* diamond-cubic germanium (Fd-3m, cubic), tin–boron complex (Sn_{Ge}–B_{Ge}), at the experimental lattice parameters, charge state -1, C_3v symmetry: DFT-r2SCAN mean bond length d_B–Ge from the defect B to its 3 nearest Ge atoms (64-atom host supercell, 1×1×1 k-mesh) 2.127 angstrom, net μ_spin 0 Bohr magnetons